Simulation summary

Calculations on an interstitial hafnium atom (Hfᵢ) in diamond cubic silicon (charge 0, spin 1, about C3v symmetry, nucleus: Si with 4 Si at 2.31 to 2.36 Å, 4.83 Å from the atom with the most spin, mean of 3 alike) with PBEsol on HSE06 geometries (remark: the ground state is unsure; sensitive to the k-mesh) yield a site spin magnetisation (Voronoi-cell integration) of 0.015 electrons.